Q: What does DFT (PBEsol) give for the band of the Si-O stretch of O bonded to Hf and Si (mixed with the Hf-O stretch of O bonded to Hf and Si; one mode per cell) at the reacting site before the step O-Hf(OMe)3* → O-HfH(OMe)2* + H2C=O (earlier: Hf(OMe)4 monomer binds at O-H and loses OMe as MeOH) on α-cristobalite SiO2(101) with 4.9 single silanols per nm² (1.6 nm² cell) (remark: not checked against measurements; rough, from few k-points)?
A: The in-plane IR intensity per cell (x + y) is 180 km/mol.

Q: What does HSE06 hybrid DFT give for Ca on Hf's site next to interstitial H in monoclinic HfO2 (P21/c) (net spin 0 μB at charge +1 and 1 μB at charge 0, in a metastable form at charge 0) (remark: one charge is never the lowest (negative U))?
A: The configuration coordinate displacement ΔQ for the +1/0 transition is 6.85 amu^½ Å and the largest shift in atomic position between the relaxed +1 and 0 charge states is 1.00 Å.